Formula; Case; Functional; Remark; Minimum Ru-Al distance from the solute [Å]; Minimum Ru-Ti distance from the solute [Å]; Atoms-in-molecules (AIM) charge of the Ru solute atom [e]; on-site moment of the Ru solute by Hirshfeld population analysis [Bohr magnetons]; Voronoi polyhedral volume of the Ru solute atom [Å^3]
Ru substituting for Sc at the coincidence interface of Al3Sc(111) with Ti-terminated TiN(111); most stable site, one solute atom per 0.87 nm², matched at 1:4 surface cells, rotated by 0°, TiN strained by -3.4% and -3.4%; r2SCAN meta-GGA; an idealized interface, with no sites tried inside the TiN; 2.56; 3.18; -2.98; 0.00; 15.8